Calculated properties

1. MgLa2Ni2 [P4/mbm], neutral La vacancy, 30-atom cell, from the pure elements: r²SCAN+rVV10 (remark: doubtful: it includes the strain energy of another functional's geometry) formation energy 3.2 eV
2. t-selenium, neutral lattice vacancy (VSe), pure-element reservoirs, 27-atom supercell: SevenNet-l3i5+D3(BJ) (machine-learned potential) formation energy 0.9 eV
3. SnMgSTe [R3m, #160], neutral S on the Te site (STe), pure-element reservoirs, 28-atom supercell: r2SCAN meta-GGA (remark: doubtful: it includes the strain energy of another functional's geometry) formation energy -0.7 eV
4. CuPt-type InAlP₂, neutral P on the Al site (PAl), pure-element reservoirs, 28-atom supercell: MACE-MPA-0+D3(BJ) (machine-learned potential) formation energy 2.5 eV
5. Cd₂HgZnSe₄ [P3m1, #156], neutral vacancy on the Zn sublattice (VZn), pure-element reservoirs, 32-atom supercell: DFT (PBE) formation energy 2.9 eV
6. W₄SSe₇ [P3m1, #156], neutral S on the W site (SW) (site 4 of 4), pure-element reservoirs, 36-atom supercell: PET-OMat-S+D3(BJ) (machine-learned potential) formation energy 4.1 eV
7. gallium(III) phosphide [R3̄m, #166], neutral vacancy on the P sublattice (VP), 28-atom simulation cell, Ga-rich chemical potentials: RPBE (remark: doubtful: it includes the strain energy of another functional's geometry) formation energy 1.6 eV
8. In₄PAs₂Sb [R3m, #160], neutral vacancy on the P sublattice (VP), pure-element reservoirs, 32-atom supercell: SevenNet-0 (machine-learned potential) formation energy 1.2 eV
9. Co₂NiSi₆ [I4/mmm, #139], neutral native Si interstitial (Siᵢ), pure-element reservoirs, 45-atom supercell: r2SCAN meta-GGA formation energy 3.0 eV
10. lithium hexafluoroniobate [R3̄, #148], neutral vacancy on the Li sublattice (VLi), pure-element reservoirs, 32-atom supercell: LAK (remark: doubtful: it includes the strain energy of another functional's geometry) formation energy 8.9 eV
11. cuprite copper(I) oxide, neutral vacancy on the Cu sublattice (VCu), 24-atom simulation cell, O-rich chemical potentials: DFT (PBEsol) formation energy -0.2 eV
12. inverse spinel cadmium orthostannate [Imma, #74], neutral vacancy on the Cd sublattice (VCd) (6-fold site), pure-element reservoirs, 28-atom supercell: MACE-MPA-0 (machine-learned potential) formation energy 4.7 eV
13. Pd₅CdAs [P4/mmm, #123], neutral vacancy on the Pd sublattice (VPd) (12-fold site), pure-element reservoirs, 28-atom supercell: r2SCAN meta-GGA formation energy 1.3 eV
14. WMo₃SSe₇ [P3m1, #156], neutral interstitial Cu (Cuᵢ), pure-element reservoirs, 36-atom supercell: rev-vdW-DF2 formation energy 1.4 eV
15. Ga4C [R-3m], neutral C vacancy (4-fold site), 30-atom cell, Ga-rich: PET-MAD-S 1.6 (machine-learned potential) formation energy 2.0 eV
16. Bi₅SbSeTe₈, neutral Bi on the Te site (BiTe) (site 2 of 8) in a sheet, pure-element reservoirs, 30-atom supercell: PET-MAD-S 1.6 (machine-learned potential) formation energy 0.7 eV
17. TaMoS₂Se₂ [P3m1, #156], neutral Se on the Mo site (SeMo), pure-element reservoirs, 24-atom supercell: PBE+D3(BJ) formation energy 5.0 eV
18. antifluorite Li2Se [Fm-3m], neutral Se interstitial, 48-atom cell, Se-rich: PET-OMAD-S (machine-learned potential) formation energy 1.8 eV
19. WMoN2 [Pmm2], neutral W vacancy, 32-atom cell, from the pure elements: MACE-MPA-0 (machine-learned potential) formation energy 0.1 eV
20. iron oxyfluoride [Pmn2₁, #31], neutral vacancy on the Fe sublattice (VFe), pure-element reservoirs, 24-atom supercell: DFT (PBEsol) formation energy 4.4 eV
21. TaSn2S5Se, neutral Sn-on-S antisite (site 3 of 3) in a sheet, 36-atom cell, from the pure elements: DFT (PBE) (remark: doubtful: it includes the strain energy of another functional's geometry) formation energy 1.3 eV
22. Ti2SiGe [Pm], neutral Ti vacancy (site 6 of 8), 32-atom cell, from the pure elements: MACE-MPA-0 (machine-learned potential) (remark: doubtful) formation energy 1.2 eV
23. In₄GaSb₅ [R3m, #160], neutral vacancy on the Sb sublattice (VSb) (site 2 of 5), pure-element reservoirs, 30-atom supercell: r2SCAN meta-GGA (remark: doubtful: it includes the strain energy of another functional's geometry) formation energy 2.6 eV
24. YGa₂ [P6/mmm, #191], neutral native Ga interstitial (Gaᵢ), 24-atom simulation cell, Y-rich chemical potentials: r2SCAN meta-GGA (remark: doubtful: it includes the strain energy of another functional's geometry) formation energy 2.7 eV
25. Sn2Mo2S7Se [Pm], neutral Sn vacancy (next to 6 S), 24-atom cell, from the pure elements: PET-OMAD-S (machine-learned potential) (remark: doubtful: it includes the strain energy of another functional's geometry) formation energy 1.4 eV
26. Mg3CdS4 [Pm-3m], neutral Li interstitial, 32-atom cell, from the pure elements: DFT (PBEsol) (remark: doubtful: it includes the strain energy of another functional's geometry) formation energy 0.3 eV
27. zinc blende titanium monocarbide [F4̄3m, #216], neutral native Ti interstitial (Tiᵢ), 54-atom simulation cell, Ti-rich chemical potentials: r2SCAN meta-GGA (remark: doubtful: it includes the strain energy of another functional's geometry) formation energy 1.4 eV
28. hexagonal Ge₂Bi₂Te₅, neutral native Ge interstitial (Geᵢ), pure-element reservoirs, 36-atom supercell: MACE-MPA-0 (machine-learned potential) (remark: doubtful: it includes the strain energy of another functional's geometry) formation energy 1.0 eV
29. LuScTa2O8 [P2], neutral Ta interstitial, 24-atom cell, from the pure elements: DFT (PBEsol) formation energy 4.0 eV
30. BiSbSe2Te, neutral Te vacancy (next to 4 Bi and 2 Sb) in a sheet, 20-atom cell, from the pure elements: r2SCAN meta-GGA (remark: doubtful: it includes the strain energy of another functional's geometry) formation energy 1.8 eV
31. Ti₃InN₄ [Pm3̄m, #221], neutral vacancy on the N sublattice (VN) (next to 6 Ti), pure-element reservoirs, 32-atom supercell: PET-MAD-S 1.6 (machine-learned potential) formation energy 3.6 eV
32. zinc blende indium(III) antimonide [F4̄3m, #216], neutral Sb on the In site (SbIn), 32-atom simulation cell, Sb-rich chemical potentials: PET-OMat-S+D3(BJ) (machine-learned potential) formation energy 1.2 eV